Calculated properties

Zn2Pd2Ac [I4/mmm, #139] | the learned potential PET-MAD, at its own relaxed structure and not DFT's | volume in a learned potential, at its own relaxed structure: 20.32 Å³ per atom | formation energy in a learned potential, at its own relaxed structures: -0.650 eV per atom | energy above rivals in a learned potential, at its own relaxed structures: 22 meV per atom
ThNF [F-43m, #216] | the learned potential PET-MAD, at its own relaxed structure and not DFT's | volume in a learned potential, at its own relaxed structure: 15.24 Å³ per atom | formation energy in a learned potential, at its own relaxed structures: -3.003 eV per atom | energy above rivals in a learned potential, at its own relaxed structures: 157 meV per atom
AcPdGaSi2 [I4mm] | the learned potential PET-MAD, at its own relaxed structure and not DFT's | volume in a learned potential, at its own relaxed structure: 19.98 Å³ per atom | formation energy in a learned potential, at its own relaxed structures: -0.622 eV per atom | energy above rivals in a learned potential, at its own relaxed structures: 39 meV per atom
Zr4CsN5 [P6_3mc, #186] | the learned potential PET-MAD, at its own relaxed structure and not DFT's | volume in a learned potential, at its own relaxed structure: 14.28 Å³ per atom | formation energy in a learned potential, at its own relaxed structures: -1.617 eV per atom | energy above rivals in a learned potential, at its own relaxed structures: 61 meV per atom
Sc3CaGe4 [Pm, #6] | the learned potential PET-MAD, at its own relaxed structure and not DFT's | volume in a learned potential, at its own relaxed structure: 20.27 Å³ per atom | formation energy in a learned potential, at its own relaxed structures: -0.809 eV per atom | energy above rivals in a learned potential, at its own relaxed structures: 58 meV per atom
MoScLi2N3 [R-3m, #166] | the learned potential PET-MAD, at its own relaxed structure and not DFT's | volume in a learned potential, at its own relaxed structure: 9.48 Å³ per atom | formation energy in a learned potential, at its own relaxed structures: -1.126 eV per atom | energy above rivals in a learned potential, at its own relaxed structures: 65 meV per atom
Cu5CaSb [P4/nmm, #129] | the learned potential PET-MAD, at its own relaxed structure and not DFT's | volume in a learned potential, at its own relaxed structure: 16.26 Å³ per atom | formation energy in a learned potential, at its own relaxed structures: -0.235 eV per atom | energy above rivals in a learned potential, at its own relaxed structures: 104 meV per atom
PaAg3Te4 [P-43m, #215] | the learned potential PET-MAD, at its own relaxed structure and not DFT's | volume in a learned potential, at its own relaxed structure: 34.84 Å³ per atom | formation energy in a learned potential, at its own relaxed structures: -0.357 eV per atom | energy above rivals in a learned potential, at its own relaxed structures: 189 meV per atom